Computed values

Calculations on an O atom (bonded to 3 In and 1 Zn at 2.07 to 2.45 Å) in low-density amorphous InGaZnO4 (4.75 g/cm³) (defect-free, quenched sample 8) with LAK on r²SCAN geometries (remark: such values missed their lab check; a learned potential made the glass) yield a ¹⁷O quadrupolar coupling constant C_Q of 2.48 MHz.